Formula  Space group  Theory  Remark  Result
AgAu2Sb  P-6m2  PET-OMat-S (machine-learned potential)  -  second-order elastic constant C44 24.77 GPa; Voigt-Reuss-Hill Poisson ratio ν_VRH 0.439
W2VGe3Si3  I4mm  PET-OMat-S (machine-learned potential)  -  second-order elastic constant C44 148.0 GPa; Voigt-Reuss-Hill Poisson ratio ν_VRH 0.196; longitudinal wave speed c_L in a polycrystal 6.167 km s⁻¹; polycrystalline transverse sound velocity 3.792 km s⁻¹; Debye temperature Θ_D from the average sound velocity 513.4 K
VMg7  Fm-3m  DFT-PBE  not the ground state  second-order elastic constant C44 37.30 GPa; largest local magnetic moment (spin contribution) 2.462 μB; Voigt-Reuss-Hill Poisson ratio ν_VRH 0.336
Ga3AlAs3Sb  P3m1  GFN1-xTB (tight binding)  -  second-order elastic constant C44 19.11 GPa; Voigt-Reuss-Hill Poisson ratio ν_VRH 0.335; Vickers hardness predicted by an empirical model 3.304 GPa; longitudinal wave speed c_L in a polycrystal 4.231 km s⁻¹; polycrystalline transverse sound velocity 2.107 km s⁻¹; Debye temperature Θ_D from the average sound velocity 242.2 K